Simulation summary

Calculations on the reaction OH* + aniline → NHPh* + H2O on amorphous HfO2 with 6.7×10¹⁴ OH/cm² (1.19 nm² supercell) with HSE06-D3(BJ)//r²SCAN+rVV10 (remark: r2SCAN+rVV10 missed its lab check on barriers; one patch of a glass that a learned potential made) yield an activation barrier from the adsorbed state of 1.08 eV and an ETS relative to the separated reactants of -0.45 eV.
With rev-vdW-DF2, we obtain for the reaction Ti(CH3NCH2)(N(CH3)2)2(Cp)* → Ti(N(CH3)2)2(Cp)* + CH3NCH2* on N/Ti-terminated TiN(100) a stretched Ti-N bond length in the TS geometry (bond breaking) of 2.99 Å, a ν_imag of the transition state (magnitude, slab frozen) of 98 cm^-1, a transition-state net Bader charge of the adsorbate of -0.41 e and a change in forward activation energy on including zero-point energy of -0.01 eV.
Calculations on atomic oxygen adsorbed on molybdenum (110) with carbon preadsorbed at 5.3 atoms/nm² (surface cell area 1.12 nm²) with RPBE//rev-vdW-DF2 (remark: the same calculation in rev-vdW-DF2 missed its lab check on clean surfaces; the surface itself rearranges; the layer rearranges into a lower form than its reference) yield a formation energy (reference species: H2O(g), H2(g)) of -1.62 eV and an adsorption energy penalty vs. the clean surface (positive = weaker binding) of -0.22 eV.
Calculations on the surface reaction cyclo[C(C(CH)(CH3))CHCHC(CH3)CHCH](a) → cyclo[C(C(C)(CH3))CHCHC(CH3)CHCH](a) + H(a) on the Ru(0001) facet with rev-vdW-DF2 yield a stretched C-H bond length in the TS geometry (bond breaking) of 1.58 Å, a ν_imag of the transition state (magnitude, slab frozen) of 813 cm^-1, a transition-state net Bader charge of the adsorbate of -0.80 e and a change in forward activation energy on including zero-point energy of -0.11 eV.
With RPBE + harmonic transition-state theory on rescaled r²SCAN geometries and vibrations, we obtain for hydrogen hopping between interstitial positions in cubic zirconium nitride (ZrN) (Fm-3m) (without tunneling correction) (remark: not checked against measurements) a base-10 logarithm of the diffusivity D (m²/s) at 100 °C of -22.0, a base-10 logarithm of the diffusivity D (m²/s) at 400 °C of -14.6, a base-10 logarithm of the diffusivity D (m²/s) at 800 °C of -11.2, a diffusion activation energy Q (from the slope of the Arrhenius plot at 400 °C) of 1.23 eV and a log10 of the diffusion pre-exponential factor D0 (m²/s) at 400 °C of -5.4.
With rev-vdW-DF2, we obtain for CO2* → CO* + O* on Ir(111) precovered with 3.9 CH/nm² (surface cell area 1.03 nm²) (remark: this method missed its lab check on clean surfaces' barriers) a reaction barrier measured from the adsorbed reactant of 0.78 eV, an Ea of the reverse step, with the products adsorbed apart as the reference of 1.12 eV, an apparent activation energy relative to the gas-phase reactant of 0.56 eV and a difference in gas-referenced transition-state energy between the covered and clean surfaces (covered − clean) of 0.25 eV.
Calculations on the reaction [C6H13S]* + MoO2Cl2 → Cl* + [C6H13S]MoO2Cl at a full inhibitor layer of hexanethiol (bound by HexSH + OH* → C6H13S* + H2O; 4.5 per nm²) on amorphous Al2O3 with 7.2×10¹⁴ OH/cm² (1.11 nm² supercell) with rev-vdW-DF2//r²SCAN+rVV10 (remark: not checked against measurements; one patch of a glass that a learned potential made; the separated products may be too high; the slab has a lower form) yield a ΔE_rxn (separated reactants → separated products) of 0.20 eV.
With RPBE on rescaled PBEsol geometries, we obtain for B-steps, running along a close-packed direction with triangular microfacets, on the (111) surface of Al3Sc intermetallic (L12 structure, unreconstructed, one layer high, from the vicinal (221) surface with terraces 8.3 Å wide, lowest-energy edge termination in PBEsol at midway chemical potentials, whose least coordinated atom is Sc with 7 neighbours, with 0.33 more Sc atoms per period than the crystal and its terraces would have) (remark: the same calculation in r2SCAN+rVV10 missed its lab check) a step-edge formation energy per repeat (Δμ at the centre of the window between the elemental limits) of 536 meV, a step formation energy β per unit length (chemical potentials halfway between the elemental limits) of 91.6 meV/Å, an aluminum-rich step-edge formation energy per repeat (μ_Al at its pure-element value) of 825 meV and a scandium-rich step-edge formation energy per repeat (μ_Sc at its pure-element value) of 246 meV.
Calculations on the gas-phase reaction SiPh(OMe)3 + NH3 → SiPh(NH2)(OMe)2 + MeOH with transition-state theory on ωB97M-V//PBE0-D3(BJ) (remark: not checked against measurements; the barrier from the reactants' complex may be much higher) yield a log10 of the pseudo-first-order rate coefficient (s⁻¹) at 200 °C under 100 Pa of the co-reactant of -12.2, a log10 of the pseudo-first-order rate coefficient (s⁻¹) at 300 °C under 100 Pa of the co-reactant of -9.8 and a log10 of the pseudo-first-order rate coefficient (s⁻¹) at 400 °C under 100 Pa of the co-reactant of -8.0.
Calculations on RuO4 adsorbed on a full inhibitor layer of 1,2,4-triazole (bound by triazole + NH2* → C2H2N3* + NH3; 3.4 per nm²), less one molecule per cell, on amorphous Si3N4 with surface densities of 4.3 NH2 and 4.3 NH per nm² (1.16 nm² supercell) with r²SCAN+rVV10 (remark: not checked against measurements; one patch of a glass that a learned potential made; the slab has a lower form) yield an adsorption energy for molecular (undissociated) adsorption, negative if favorable of -0.63 eV.
With RPBE, we obtain for a cluster of 6 Ru atoms on the clean Ta termination of θ-TaN(0001) (lowest total energy among the structures sampled, no cluster-surface reaction) (remark: the same calculation in r2SCAN+rVV10 missed its lab check; a larger cell may hold a lower, longer shape) an energy to remove one atom from the cluster as an isolated adatom of -0.16 eV and a reaction energy for dissociation into adsorbed fragments of 4 and 2 atoms of -0.12 eV.
Calculations on the band of the symmetric C-H stretch of CH3 bonded to Si (2 modes per cell) at the reacting site after the step O-H* + O-SiMe2(NMe2)* → (O)2SiMe2* + HNMe2 (earlier: SiMe2(NMe2)2 binds at O-H and loses NMe2 as HNMe2) on a-SiO2 surface at a coverage of 4.1 OH/nm² (cell area 1.5 nm²) with GGA-PBEsol (remark: such values missed their lab check in r2SCAN+rVV10; one small patch, and a learned potential made the glass; the product may have lower forms) yield a harmonic freq. (intensity-weighted avg.) of 2956 cm^-1.
With CCSD(T)//ωB97X-D3(BJ), we obtain for dissociative ionization of gas-phase CH3CF=CH2 by electron impact to give H⁺ + CH3CFCH + 2e⁻ (parent molecule: 2-fluoropropene) a 0 K thermochemical threshold energy of 18.50 eV.
With a collision-limit estimate on CCSD(T)//PBE0-D3(BJ) with Lindemann falloff, we obtain for the gas-phase reaction Al(CH3CH(CH2)CH3)2(Me-amd) → Al(CH3CH(CH2)CH3)(Me-amd)(CH2) + CH3CHCH3 (Me-amd: N,N'-dimethylacetamidinate) (remark: not checked against measurements) an upper-limit log10 k (k in s⁻¹) at 300 °C with 100 Pa of N2 as bath gas of -9.5.
With HSE06, we obtain for a gold–nitrogen defect pair (Au_Si–N_Si) in Si (charge +1, spin 1/2, about C1 symmetry, nucleus: N with 3 Si at 1.85 to 1.86 Å, part of the defect, 4.39 Å from the atom with the most spin) a ¹⁴N isotropic hyperfine coupling constant of 0.00 MHz, a dipolar hyperfine coupling T of ¹⁴N (A∥ = A_iso + 2T) of 0.34 MHz, a quadrupolar coupling constant CQ for nitrogen-14 of -2.99 MHz, a ηQ of 0.02, a net unpaired spin inside the atomic Voronoi polyhedron of 0.007 electrons and a p-orbital spin population in the atom's PAW sphere of 0.002 electrons.
Calculations on the gas-phase dissociation Ir(SiH3)(CO)2 → Ir(SiH3)(CO) + CO with B2GP-PLYP-D3(BJ)//ωB97X-D3(BJ) (remark: not checked against measurements) yield a bond dissociation energy at 0 K of 2.10 eV.
Calculations on Ag(H2O)5+ = Ag(OH)(H2O) + 3 H2O + H+ (aqueous) with r²SCAN-D4/SMD//B3LYP-D4 with no outer waters and a literature proton hydration energy (remark: the same calculation in ωB97M-V/SMD missed its lab check; the method's mean absolute error on like measurements is 4.0 log units; a structure keeps a stray imaginary mode) yield an acidity constant pK_a at 25 °C of 8.9.
Calculations on orthorhombic lanthanum palladium silicide (La3Pd4Si4) (Immm) (r2SCAN-optimized geometry with lattice parameters a < b < c) with HSE06 + Boltzmann transport with a constant mean free path (remark: not checked against measurements) yield a transverse orbital magnetoresistance Δρ/ρ at Bλ = 100 T nm (averaged over three axes) of 2.7 %, a transverse orbital magnetoresistance Δρ/ρ at Bλ = 1000 T nm (averaged over three axes) of 67 %, a longitudinal orbital MR (three-axis average, field × mean free path = 100 T nm) of 1.0 % and a longitudinal orbital MR (three-axis average, field × mean free path = 1000 T nm) of 17 %.
With rev-vdW-DF2 on r²SCAN+rVV10 geometries, we obtain for the reaction Se-Se + HF → Se-F + H-Se of one molecule with one Se-Se bond in amorphous GeSe2 (at one 2.31 Å bond picked as typical, with the attacked Se bonded to 1 Se and 1 Ge, and the leaving Se to 1 Se and 1 Ge at an angle of 100° to the bond) (remark: barely checked against measurements; a learned potential made the glass; probably about 0.2 eV too low, to judge by coupled cluster on molecules; the attacked bond doesn't fully break) a transition-state energy relative to the gas-phase molecule and pristine glass of 1.56 eV and an E_act with respect to the molecule's most favorable state next to the bond of 1.93 eV.
Calculations on the removal of one surface atom as Pt(g) on Cl/Pt(111) with 3.7 Cl atoms nm⁻² adsorbed on the originally clean surface (0.80 nm² surface cell) with RPBE//r²SCAN+rVV10 (remark: not checked against measurements; an upper bound) yield an energy cost of removal at the easiest site found, with any ligands abstracted from the surface of 5.21 eV.
With r²SCAN + Boltzmann transport with a constant relaxation time, we obtain for hexagonal Mg2Ga intermetallic (P-62c) (cell and coordinates from the r²SCAN meta-GGA) (remark: this method missed its lab check on Hall coefficients for a constant mean free path) an ordinary low-field Hall coefficient RH for B ∥ a at 295 K (negative for electrons) of 1.77 ×10⁻¹⁰ m³/C, a RH (ordinary, B → 0, B ∥ c, T = 295 K, negative if electron-like) of 4.53 ×10⁻¹⁰ m³/C and an orientationally averaged weak-field ordinary Hall coefficient at 295 K of 2.69 ×10⁻¹⁰ m³/C.
With HSE06, we obtain for a manganese dopant on a gallium site in gallium nitride (GaN) (charge -1, spin 5/2, about C3v symmetry, nucleus: Ga with 4 N at 1.91 to 1.96 Å, 3.18 Å from the atom with the most spin, mean of 3 alike) a ⁶⁹Ga nuclear quadrupole coupling eQV_zz/h of -10.6 MHz, a ηQ of 0.01, a net unpaired spin inside the atomic Voronoi polyhedron of 0.007 electrons, a s-orbital spin population in the atom's PAW sphere of 0.002 electrons, a p-orbital spin population in the atom's PAW sphere of 0.002 electrons and an atomic d spin population ρd (PAW sphere) of 0.002 electrons.
Calculations on the reaction Si-O + H2O → Si-OH + H-O of one molecule with one Si-O bond in amorphous Al2SiO5 network (one reaction site chosen for a low transition state: 1.61 Å bond, attacked Si 4-fold coordinated by O, leaving O linked to 1 Si and 1 Al at 122° from the bond) with r²SCAN+rVV10 (remark: this method missed its lab check on reaction energies; a learned potential made the glass; other bonds change too; the search is unsure in glasses with a metal; the attacked bond doesn't fully break) yield a Gibbs energy of reaction ΔrG (25 °C, all partial pressures 1 bar) of 0.03 eV, a Gibbs energy of reaction ΔrG (400 °C, all partial pressures 1 bar) of 0.67 eV and a Gibbs energy of reaction ΔrG (900 °C, all partial pressures 1 bar) of 1.48 eV.
With B3LYP-D4/C-PCM, we obtain for the third intermediate in the aqueous cleavage of the Si-O bond of SiF3-OSi(OSiH3)3 (a cluster model of SiO2) by HF2⁻ (3 further explicit waters, etchant at 1 mol/L, associative path; at this point: adduct) a Si–O_LG distance (LG: leaving group) of 1.908 Å.
Calculations on gaseous SiCl2(NHtBu) (name: (tert-butylamido)dichlorosilicon) with binary-encounter-Bethe (BEB) theory on Hartree-Fock orbitals with an ωB97M-V threshold (remark: not checked against measurements) yield a total electron-impact ionization cross section at 50 eV of 19.9 Å², a total electron-impact ionization cross section at 70 eV of 21.1 Å², a total electron-impact ionization cross section at 100 eV of 20.5 Å², a total electron-impact ionization cross section at 200 eV of 16.1 Å², a total electron-impact ionization cross section at 500 eV of 9.36 Å² and a total electron-impact ionization cross section at 1000 eV of 5.65 Å².
With PBEsol (partly with r²SCAN force constants) + T-matrix and Boltzmann transport, we obtain for a carbon dopant on a phosphorus site in indium phosphide (InP) (defect charge -1, concentration 1e20 cm⁻³, carrier-phonon scattering not included) (remark: the same calculation in r2SCAN missed its lab check on dopants that give free carriers; the defect's scattering is probably a little low) a relative reduction in κph (300 K) of 35 % and a defect contribution to the thermal resistivity at room temperature of 10 m K/kW.
Calculations on an O atom (neighbours Zn at 1.86 Å (which has 3 O), Ga at 1.92 Å (4 O), Zn at 2.14 Å (5 O), In at 2.27 Å (5 O); 3.47 Å from the defect) at an O vacancy (charge +2; the missing O was bonded to 1 In and 2 Zn; nearest metals Zn at 2.6 Å, Zn at 2.7 Å, In at 3.1 Å, Zn at 3.5 Å and Ga at 3.6 Å) in amorphous InGaZnO4 (cooled at 270 K/ps) with r²SCAN (remark: such values missed their lab check; a learned potential made the glass; includes a lasting rearrangement of the glass) yield a C_Q(¹⁷O) of 3.08 MHz and an asymmetry parameter η of the electric field gradient tensor of 0.37.
Calculations on Si on Zr's site in monoclinic ZrO2 (P21/c) (net spin 1 μB at charge +1 and 0 μB at charge 0, in a metastable form at charge 0) with r²SCAN (remark: it has rearranged away from the named sites; from an extrapolated curve; such values missed their lab check) yield a relaxation energy in charge state +1, from the equilibrium geometry of charge state 0 of 1.03 eV and a Huang-Rhys parameter for charge state +1, from the relaxed geometry of charge state 0 of 27.
With HSE06 on r²SCAN geometries, we obtain for an O atom (neighbours Ga at 1.78 Å (which has 3 O), In at 2.09 Å (6 O), In at 2.19 Å (6 O); 3.19 Å from the defect) at an O vacancy holding one H (charge 0; as H on metal; the missing O was bonded to 1 In and 2 Ga; nearest metals In at 1.9 Å, Ga at 2.0 Å, Ga at 2.3 Å, Ga at 3.2 Å and Ga at 3.6 Å) in amorphous In-Ga oxide (In:Ga = 1:5) (remark: not checked against measurements; a learned potential made the glass; this form is never the stable one in HSE06) a ¹⁷O isotropic hyperfine coupling constant of -12.1 MHz, a principal ¹⁷O HFCC (smallest in magnitude) of -3.2 MHz, a principal ¹⁷O hyperfine coupling constant of intermediate magnitude of -3.7 MHz and a largest-magnitude ¹⁷O A-tensor principal component of -29.3 MHz.
Calculations on SiCl2I2* dissociation to SiClI2* + Cl* on Si-terminated IrSi(011) (cell axes ordered b < a < c) with harmonic transition-state theory on RPBE//rev-vdW-DF2 (remark: only an estimate, as no saddle converged) yield a common logarithm of the rate constant of the back reaction in s⁻¹ per site, at 300 °C and unit coverages of -7.4 and a log₁₀ of the surface reaction probability per collision from the gas phase at 300 °C of -13.2.
Calculations on TiCpCl3 adsorbed on Si-terminated C54-TiSi2(111) precovered with 8.8 Cl per nm² (surface cell area 1.36 nm²) with r²SCAN+rVV10//rev-vdW-DF2 (remark: the same calculation in rev-vdW-DF2 missed its lab check on clean surfaces; the surface itself rearranges; the layer rearranges into a lower form than its reference; the search may have missed a lower arrangement of the layer; may include a further rebuilding of the surface) yield a chemisorption or physisorption energy (negative if bound) of -0.64 eV and an adsorption energy penalty vs. the clean surface (positive = weaker binding) of -0.05 eV.
With r²SCAN+rVV10, we obtain for HfCl4 adsorbed on a full inhibitor layer of pivalic acid (bound by tBuCOOH → C5H9O2* + ½ H2; 3.4 per nm²) on clean Cu(111) surface (1.48 nm² supercell) a d(Hf_mol···H_inh), shortest of 3.10 Å, a precursor Hf height above the top non-hydrogen atom of the undisturbed layer of 3.4 Å and a net QTAIM (Bader) charge of the adsorbed species of 0.00 e.